DFT results

- (110) Th6Mg23 surface in Fm-3m, terminated by a half-occupied layer of Mg over 2 Mg: r2SCAN meta-GGA work function 3.2 eV
- (001) NbRhP surface in Pnma, terminated by Nb over P: r2SCAN meta-GGA work function 4.1 eV
- (001) Sr2Bi surface in I4/mmm, terminated by Sr over Bi: r²SCAN+rVV10 work function 2.1 eV
- Ti3Te in I-4, (100) surface, ending in Ti over Te: r2SCAN meta-GGA work function 3.4 eV
- (101) SrPd2GaAl surface in P4/nmm, terminated by 2 Sr over PdGa: r2SCAN meta-GGA work function 2.2 eV
- (100) ordered W0.875Mo0.125 surface in Im-3m, terminated by 4 W over W3Mo: r2SCAN meta-GGA work function 4.1 eV
- (110) Pd3Bi2S2 surface in I2_13, terminated by Pd over S: r2SCAN meta-GGA work function 4.6 eV
- (10-10) Mn3Ir surface in P6_3/mmc, terminated by 2 Mn over MnIr: r2SCAN meta-GGA work function 4.3 eV
- (001) VAuAl surface in P4/nmm, terminated by Au over Al: r2SCAN meta-GGA work function 4.6 eV
- (111) Sr2Rh4PtB4 surface in Fmmm, terminated by Rh over Sr: r2SCAN meta-GGA work function 3.4 eV
- (101) Y6RhTe2 surface in Pnma, terminated by Y over a half-occupied layer of Y, Rh, Y, Te and Y: r²SCAN+rVV10 work function 3.2 eV
- (100) HfIn surface in P4/mmm, terminated by In over Hf: r2SCAN meta-GGA work function 4.2 eV
- (10-11) Nb6Zn7 surface in R-3m, terminated by a half-occupied layer of Zn over 2 Zn: r2SCAN meta-GGA work function 4.4 eV
- Nb3S4 in P63/m, (21-30) surface, ending in Nb over half a plane of S, 2 S, Nb, Nb, S and Nb: r2SCAN meta-GGA work function 3.7 eV
- (20-1) Yb2Cr2C3 surface in C2/m, terminated by C over Cr: r2SCAN meta-GGA work function 4.2 eV
- V2NiRh3 in Cmmm, (010) surface, ending in VRh over VRh: r2SCAN meta-GGA work function 4.4 eV